Simulation summary

compound  case  functional  remark  result
single H trapped at an O vacancy in amorphous In–Sn–O with an In:Sn cation ratio of 1:1  EF at the CBM, chemical potentials referenced to ½O₂ and ½H₂  HSE06 (relaxed in HSE06)  a learned potential made the glass; not checked against measurements; some of its traps are shallow in r2SCAN, and may ionise in a larger cell; at some sites another trap is over 1 eV lower  standard deviation of the formation energy over sites, charge state -1 0.83 eV
one H substituting for O in amorphous In-Sn-Zn oxide (In:Sn:Zn = 4:1:1)  EF at the CBM, chemical potentials referenced to ½O₂ and ½H₂  DD-PBE0  a learned potential made the glass; not checked against measurements; some of its traps are shallow in r2SCAN, and may ionise in a larger cell; at some sites another trap is over 1 eV lower  standard deviation of the formation energy over sites, charge state -1 0.70 eV
amorphous tin zinc oxide (Sn:Zn = 1:1 in atomic ratio) with interstitial hydrogen  Fermi level at the conduction band edge, relative to ½H₂  HSE06 (relaxed in HSE06)  a learned potential made the glass; not checked against measurements  standard deviation of the formation energy over sites, charge state +1 0.17 eV; std. dev. of ΔEf among defect sites (charge state -1, only hydride sites kept at -1) 0.28 eV